Computed values

1. Si2H6* dissociation into SiH3SiH2* and H* on the Si-terminated (112) surface of tetragonal WSi2 with 16.9 preadsorbed F atoms per nm², in-plane cell area 1.24 nm²: harmonic transition-state theory on RPBE//rev-vdW-DF2 (remark: the surface itself rearranges; the layer rearranges into a lower form than its reference; the layer has a lower arrangement that the search missed; counts from the reactant's rearranged layer; the top may be too high, as its layer is in a higher form than the reactant's; may include a further rebuilding of the surface) log10 of the reverse reaction rate per site in s⁻¹ at unit coverages and 300 °C 4.6